At the DFT-r2SCAN level, orthorhombic MnHgBeSe₃ (space group Imm2, No. 44) (remark: not the ground state) shows a net magnetic moment μ of 0.83 Bohr magnetons per atom.
According to PET-OMat-S (machine-learned potential), trigonal Nb₂Ta₃HfC₃ (space group P3m1, No. 156) has a formation enthalpy of -0.59 eV per atom.